DFT results

1. tetragonal NbFe$_3$Ni$_{12}$ (P4/mmm, #123): r2SCAN r2SCAN saturation magnetization μ_0M_s 0.00 T
2. Rb2WBr6 (Fm-3m): r2SCAN strain at ultimate tensile strength (UTS) 2 %, theoretical tensile strength σ$_{max}$ in the cubic [001] direction 0.111 GPa
3. Al(SeH)Se (Pm), (100) surface: r2SCAN (remark: may be polar) surface energy 0.19 J/m²
4. tetragonal LiSiBO$_4$ (I-4, #82): AFQMC on cohesion (against r2SCAN) AFQMC correction to E$_{coh}$ 0.01 eV per atom
5. tetragonal HfTe (P4/nmm, #129): optB86b-vdW E$_f$ -0.69 eV per atom
6. rhombohedral CaY$_2$O (R-3m, #166): PBEsol net magnetic moment μ 0.00 μB per atom
7. monoclinic Na$_2$MnO$_3$ (C2/m, #12): HSE06 net magnetic moment μ 0.00 μB per atom
8. orthorhombic SmMoFe$_{11}$ (Imm2, #44): r2SCAN rigidity modulus 74 GPa, Young's modulus of elasticity 188 GPa
9. (101)-oriented monoclinic Y$_4$Ni$_3$C$_5$ surface (C2/m, #12), spin polarisation off: r2SCAN WF 3.93 eV
10. cubic ZrAuIn (F-43m, #216): HSE06 calculated E$_{gap}$ 0.68 eV
11. monoclinic Na$_3$Mg$_2$SbS$_6$ (C2/m, #12): r2SCAN+rVV10 net magnetic moment μ 0.00 μB per atom
12. (21-30)-oriented hexagonal Sc$_6$FeAs$_2$ surface (P-62m, #189), spin polarisation off: PBEsol surface energy 1.22 J/m²
13. tetragonal Pr$_2$Co$_3$RuSi$_4$ (P-4m2, #115): r2SCAN E$_f$ -0.73 eV per atom
14. chalcopyrite-type CuPN$_2$: derived from r2SCAN and from AFQMC on cohesion (with the RPA's size correction) cohesive energy density (CED) by auxiliary-field QMC 0.4696 eV/Å³
15. rhombohedral LaAgO$_2$ (R-3m, #166): r2SCAN atomic volume 19.4 Å3/atom
16. wurtz-stannite Cu$_2$MgSiS$_4$: r2SCAN compression modulus 80 GPa